Calculated properties

the gas-phase addition MoO2(acac)2 + BCl3 → MoO(BCl2O)(acac)2Cl, acac: acetylacetonate by ωB97X-D3(BJ) => Hirshfeld charge on the Mo in the product 0.95 e, Hirshfeld charge on the B in the product 0.19 e
reaction intermediate of HfHI$_{3}$ + BH$_{3}$ → HfH$_{2}$I$_{2}$ + BH$_{2}$I (ligand exchange, gas phase), spin singlet, original and newly formed bonds coexisting by ωB97M-V//ωB97X-D3(BJ) (remark: not checked against measurements) => enthalpy at 298 K relative to the separated reactants -96.5 kJ/mol
amorphous SiO$_{2}$ with a surface OH density of 4.1 nm⁻², band of the rock of CH3 bonded to C (mixed with the C-C stretch of CH3 bonded to C; one mode per cell) at the reacting site before the step (O)2Hf(NEtMe)2* + H2O → (O)2Hf(NEtMe)(OH)* + HNEtMe (earlier: Hf(NEtMe)4 binds at O-H and loses NEtMe as HNEtMe, then the grafted group loses NEtMe as HNEtMe to another O-H), lateral cell size 1.5 nm² by PBEsol (remark: not checked against measurements; one small patch, and a learned potential made the glass; rough, from few k-points) => infrared intensity (per cell, summed over both in-plane directions) 0.1 km/mol
clean C54-TiSi$_{2}$(001), Cl atom (bonded to Ti of the surface; one of 3 alike) of reacted InCl3 (split into In (on Si) and 3 × Cl (on Ti)), coverage = 0.64/nm2 by r²SCAN+rVV10 (remark: the thin slab distorts; the surface is metastable, as it has a lower form; other products may be lower) => bond length Cl-Ti (to the surface) 2.33 Å, height above the adsorbate-free surface's top heavy atom 2.4 Å
SnO$_{2}$(110) (rutile, fluorinated, F coverage 9.3 nm⁻²), reaction Sn* + TMEDA(g) → Sn(TMEDA)* (TMEDA = tetramethylethylenediamine) at a top Sn atom (originally bonded to 5 O and 1 F), lateral cell area of 1.29 nm² by rev-vdW-DF2//r²SCAN+rVV10 (remark: not checked against measurements; a state may be metastable; its electronic state is in doubt; sensitive to the slab's thickness) => reaction energy of the ligand's uptake -0.25 eV
GaN in the flat-layer P6_3/mmc-type hexagonal structure (planarity imposed), with Mg on 16.7% and Sn on 16.7% of cation sites, fully relaxed, single Ga$_{32}$Mg$_{8}$Sn$_{8}$N$_{48}$ SQS by PBEsol (remark: not checked against measurements) => lattice constant a 3.417 Å, lattice constant c 4.667 Å
V$_{2}$N (divanadium nitride) [P-31m, #162], rhodium-on-nitrogen substitution, most favorable crystallographically distinct site by r²SCAN (remark: not checked against measurements) => solution energy (against bulk Rh and N2) 6.21 eV
MoO$_{2}$Br$_{2}$* → MoOBr$_{2}$* + O* on Cl-precovered, Si-terminated tetragonal MoSi$_{2}$(112) (8.1 Cl/nm²), simulation cell of 1.24 nm² in the surface plane by RPBE//rev-vdW-DF2 (remark: the layer has a lower arrangement that the search missed; the surface itself rearranges; the layer rearranges into a higher form than its reference, and a lower one may exist; may include a further rebuilding of the surface; any barrier to entering the layer is left out) => energy of the transition state relative to the gas-phase reactant 2.20 eV